Calculated properties

| compound | symmetry | case | functional | remark | result |
|---|---|---|---|---|---|
| F-covered Si(100)-p(2×1) with all dimers doubly occupied (one F per dimer Si) | - | reacted hexafluoroacetylacetone (enol) (inserted into a surface Si-Si bond), coverage 0.85 per nm² | r²SCAN on r²SCAN+rVV10 geometries | other products may be lower | ΔVL on adsorption with respect to the adsorbate-free substrate 0.10 eV |
| TiTaN2 | I41/amd | In on N's site, an ordered alloy | PBEsol on r²SCAN geometries | not checked against measurements | In impurity formation energy, referenced to bulk In and N₂ 10.97 eV |